Computed values

Within r²SCAN, a Zn atom (bonded to 3 O and 1 H; to 4 O without the defect; 1.63 Å from the defect) at an O vacancy holding one H (charge -1; as H on metal; the missing O was bonded to 1 In, 1 Ga and 1 Zn; nearest metals Zn at 1.6 Å, Ga at 2.0 Å, In at 2.5 Å, Ga at 3.2 Å and Zn at 3.7 Å) in amorphous InGaZnO4 of low density (4.75 g/cm³) (remark: not checked against measurements; a learned potential made the glass; metals trap two of the electrons, and in HSE06 such forms are almost never as stable as charge +1; without the cell's charged background, about 0.2 eV higher per unit of positive charge; with the core hole its sign may differ) is found to have an initial-state Zn 1s binding-energy shift (relative to its element's mean in the defect-free film) of 0.67 eV and an initial-state Zn 1s binding-energy shift (relative to the same atom without the defect) of 0.25 eV.